crystal & symmetry & functional & magnetic moment [μB/atom] \\
\hline
MgNi$_{2}$Zn intermetallic & Fm$\bar{3}$m & DFT (r2SCAN) & 0.09 \\
SrCa$_{5}$Mn$_{4}$Ga$_{2}$O$_{16}$ & Pm & r²SCAN+U & 0.50 \\
potassium sodium rhodium fluoride KNa$_{2}$RhF$_{8}$ & P2/m & DFT (r2SCAN) & 0.05 \\
potassium thallium lead chloride K$_{2}$TlPbCl$_{6}$ & P2$_{1}$/c & r²SCAN+rVV10 & 0.00 \\